{"formula": "saddle point for Cl migration into the Co/Si-terminated (110) surface of CoSi2", "case": "Cl coverage 1.2 atoms/nm², between the most stable surface site and the most stable subsurface site up to 2.15 Å deep", "xc": "rev-vdW-DF2", "remark": "the saddle leads to a state with a displaced host atom", "lower transverse-mode frequency of chlorine in the rigid-lattice approximation [cm-1]": 231, "wavenumber ν̃ of the higher of two localised Cl modes across the path in a static lattice [cm-1]": 327}
{"formula": "Si-terminated C49-TiSi2(021) with subsurface interstitial Cl", "case": "axes a < c < b, 1.2 Cl atoms/nm², most stable site 2.37 to 4.73 Å deep", "xc": "rev-vdW-DF2", "remark": "the real surface would probably be partly covered by its own adatoms; metastable, as a structure with a displaced host atom lies over 1 eV lower", "lowest of the three vibrational frequencies of Cl (host atoms fixed) [cm-1]": 315, "ν_mid(Cl) (middle of 3 modes, fixed host) [cm-1]": 367, "Cl vibrational frequency (highest of three modes, frozen lattice) [cm-1]": 406}